Simulation summary

orthorhombic Mo$_{2}$WSn$_{6}$ in No. 21 by vdW-DF-cx (remark: doubtful: it includes the strain energy of another functional's geometry) => mixing enthalpy with respect to P6222 MoSn$_{2}$ and P6222 WSn$_{2}$ -2.651 meV per atom